{"formula": "trigonal KLaCd2O4", "sg": "P-3m1", "xc": "r2SCAN", "density-of-states mass of the electrons [mₑ]": 0.35, "electron mass in the lightest direction [mₑ]": 0.28, "electron mass in the heaviest direction [mₑ]": 0.61, "electrons' distance to the next band at their edge [eV]": 1.06, "density-of-states mass of the holes [mₑ]": 3.40, "hole mass in the lightest direction [mₑ]": 1.29}